Computed values

Within r2SCAN+rVV10, 1T-TiSe2 (orbitals: Se Ti) is found to have a share of Se s in the states at a free layer's Fermi level of 1 %, a share of Se p in the states at a free layer's Fermi level of 23 %, a share of Ti s in the states at a free layer's Fermi level of 1 % and a share of Ti d in the states at a free layer's Fermi level of 73 %.